formula; space group; case; method; remark; result; measured
intermetallic HfWRu; Pmma, No. 51; -; DFT (r2SCAN); -; volume 16.5 Å³/atom; -
tungsten telluride W₂Te₃; Cm, No. 8; -; r²SCAN+rVV10; -; net magnetic moment 0.00 μB/atom; -
NiTi2NbN5; Cm; -; hybrid DFT (HSE06); -; "largest atomic moment 1.55 μB; magnetisation 0.00 T; lead of parallel spins over the best other order -20 meV per magnetic atom"; -
intermetallic Zr₃Ir₄Zn; Im-3m, No. 229; -; DFT (r2SCAN); the magnetic order is undecided; "largest atomic moment 0.18 μB; magnetisation 0.06 T; size of the spin polarisation at Fermi level 17 %; lead of parallel spins over the best other order 2 meV per magnetic atom"; -
rubidium technetium oxide RbTc₄O₈; I4/m, No. 87; -; DFT (r2SCAN); -; "shear modulus 43 GPa; Young's modulus 115 GPa"; -
lanthanum copper manganese oxide La₂CuMnO₆; P-1, No. 2; -; r²SCAN+rVV10; -; volume 11.6 Å³/atom; -
ZrSe₂S; P2₁/m, No. 11; -; r²SCAN+rVV10; -; formation energy -1.33 eV/atom; -
copper iron oxide Cu₂₀Fe₂O₁₃; C2, No. 5; -; r²SCAN+U; -; formation energy -0.70 eV/atom; -
GaAuSiO₅; P2/m, No. 10; -; DFT (r2SCAN); -; net magnetic moment 0.00 μB/atom; -
D03 GaFe₃; -; compare: structure; DFT-PBEsol; -; band gap in PBEsol 0.00 eV; -
Zr₂CaSrN₂S₂F₂; Pmm2, No. 25; -; DFT (r2SCAN); -; net magnetic moment 0.00 μB/atom; -
titanium(II) oxide; Pm-3m, No. 221; -; DFT (r2SCAN); -; "density 4.76 g/cm³; cohesive energy 6.42 eV/atom; states at Fermi level 0.569 per eV per atom"; "TiO (NaCl type, Fm-3m): density = 4.93 g/cm³ (vacancies on both sublattices); TiO (phase not stated): cohesive energy = 6.44 eV per atom"
Hf₅Pt₂Ni₃Ac₄Ge₄As₂F₁₀; R3m, No. 160; -; hybrid DFT (HSE06); -; "Young's modulus in HSE06 144 GPa; shear modulus in HSE06 55 GPa; bulk modulus in HSE06 123 GPa; acoustic impedance 43.6 MRayl"; -
Zn3O2Se; P-62m; -; r²SCAN+rVV10; -; net magnetic moment 0.00 μB/atom; -
Ge₂Te; P-3m1, No. 164; -; r²SCAN+rVV10; -; "density 5.74 g/cm³; energy above competing phases 89 meV/atom; cohesive energy 3.50 eV/atom; states at Fermi level 0.10 per eV per atom"; -
tungsten molybdenum nitride WMo₂N; C222₁, No. 20; -; DFT (r2SCAN); -; net magnetic moment 0.00 μB/atom; -